DFT results

Crystal  System  Functional  Remark  Result
gaseous AlH2(iPr)  name: dihydrido(isopropyl)aluminium  ωB97M-V//ωB97X-D3(BJ)  -  energy of the relaxed cation relative to the cation at the neutral geometry -0.95 eV
MgO  O_i, lowest-energy configuration for each charge state  HSE  not checked against measurements  relaxation volume in charge state 0 13.7 Å³; rate of change of formation energy with (001) in-plane biaxial tensile strain at charge 0 -195 meV/%; strain derivative of the defect formation energy for uniaxial stress along [110] (tensile strain positive), charge state 0, minimum over defect orientations -130 meV/%; strain sensitivity of the defect formation energy under [110] uniaxial tensile stress, signed maximum over orientations (q = 0) -56 meV/%
otherwise Cl-covered Si(001)-2×1  reaction SbH3(g) → SbH2* + H* (dissociative adsorption) at the two atoms of one dimer (bare Si and bare Si), 2.36 nm² cell  r2SCAN+rVV10  this method missed its lab check on barriers  intrinsic activation energy (adsorbed state to transition state) 0.44 eV; ΔE_TS (vs. separated reactants) -0.69 eV; E_a (reverse) 2.15 eV
single Co atom on free-standing graphene with a four-atom hole made by removing one C and the three atoms bonded to it, whose 6 rim atoms each carry one H  at the top of the penetration barrier  r2SCAN+rVV10  -  out-of-plane distance from the center plane of the sheet 0.60 Å; Co Bader charge 0.69 e; Hirshfeld spin moment of Co 1.35 μB; spin moment of the whole cell (N↑ − N↓) 1 μB; nearest-neighbour Co–C distance 1.97 Å; structural deformation energy of the sheet 0.76 eV